Simulation summary

| Formula | Space group | Functional | Result |
|---|---|---|---|
| Lu(OH)2Br | P2_1/m | r²SCAN+rVV10 shifted to the HSE06 gap | refractive index in the long-wavelength limit 1.91; ε_∞ 3.65; index of refraction at 589 nm 1.94; long-wavelength birefringence 0.100; 589 nm birefringence 0.105; Abbe number 44 |
| W4Fe3 | P6/mmm | r2SCAN meta-GGA | worst-axis resistivity scaling figure of merit ρ_0 × λ 17.3 ×10⁻¹⁶ Ω m² |